First-principles data

With transition-state theory on HSE06-D3(BJ)//r2SCAN+rVV10, we obtain for H2O adsorbed on a full inhibitor layer of bis(dimethylamino)dimethylsilane (bound by SiMe2(NMe2)2 + H* → SiC4H12N* + C2H7N; 2.1 per nm²) on a-SiO2 (4.1 OH/nm²) (simulation cell cross-section 1.45 nm²) (remark: r2SCAN+rVV10 missed its lab check on layers' densities and losses; one patch of a glass that a learned potential made; the slab has a lower form) an activation energy for molecular desorption from the Arrhenius equation at 250 °C of 0.52 eV, a log10 of the first-order rate constant for molecular desorption in s⁻¹ at 150 °C of 10.8, a log10 of the first-order rate constant for molecular desorption in s⁻¹ at 250 °C of 12.0 and a log10 of the first-order rate constant for molecular desorption in s⁻¹ at 350 °C of 12.8.

Calculations on MoO2Cl2 adsorbed on a full inhibitor layer of HCOOH (bound by HCOOH + NH2* → CHO2* + NH3; 4.3 per nm²) on amorphous Si3N4 with 4.3 NH2 and 4.3 NH per nm² (1.16 nm² cell) with transition-state theory on HSE06-D3(BJ)//r2SCAN+rVV10 (remark: not checked against measurements; one patch of a glass that a learned potential made; the slab has a lower form; with estimated vibrations) yield an activation energy for molecular desorption from the Arrhenius equation at 400 °C of 0.94 eV, a log10 of the first-order rate constant for molecular desorption in s⁻¹ at 250 °C of 8.2, a log10 of the first-order rate constant for molecular desorption in s⁻¹ at 400 °C of 10.2 and a log10 of the first-order rate constant for molecular desorption in s⁻¹ at 550 °C of 11.5.

Calculations on tricarbonyl(trimethylenemethane)ruthenium adsorbed on a full inhibitor layer of benzenethiol (bound by PhSH → C6H5* + S* + ½ H2; 1.9 per nm²), less one molecule per cell, on bare Ru(0001) (1.57 nm² cell) with transition-state theory on r2SCAN+rVV10 (remark: not checked against measurements; with estimated vibrations) yield an activation energy for molecular desorption from the Arrhenius equation at 250 °C of 3.95 eV, a log10 of the prefactor of molecular desorption in s⁻¹ at 250 °C of 18.2, a log10 of the first-order rate constant for molecular desorption in s⁻¹ at 150 °C of -28.9, a log10 of the first-order rate constant for molecular desorption in s⁻¹ at 250 °C of -19.8 and a log10 of the first-order rate constant for molecular desorption in s⁻¹ at 350 °C of -13.8.

Calculations on HfCl4 adsorbed on a full inhibitor layer of CF3COOH (bound by CF3COOH → C2OF3* + O* + ½ H2; 3.4 per nm²), less one molecule per cell, on bare W(110) surface (simulation cell cross-section 1.48 nm²) with transition-state theory on r2SCAN+rVV10 (remark: not checked against measurements; with estimated vibrations) yield an activation energy for molecular desorption from the Arrhenius equation at 250 °C of 1.51 eV, a log10 of the prefactor of molecular desorption in s⁻¹ at 250 °C of 18.3, a log10 of the first-order rate constant for molecular desorption in s⁻¹ at 150 °C of 0.4, a log10 of the first-order rate constant for molecular desorption in s⁻¹ at 250 °C of 3.8 and a log10 of the first-order rate constant for molecular desorption in s⁻¹ at 350 °C of 6.1.